DFT results

| crystal | symmetry | case | functional | energy relative to the unstrained structure at 15% tensile strain [meV per atom] | energy relative to the unstrained structure at 17.5% tensile strain [meV per atom] | energy relative to the unstrained structure at 20% tensile strain [meV per atom] |
|---|---|---|---|---|---|---|
| ZrAl3 | I4/mmm, no. 139 | D0₂₃, [110] uniaxial tensile stress, other stress components relaxed to zero | r²SCAN | 183.2 | 229.7 | 275.8 |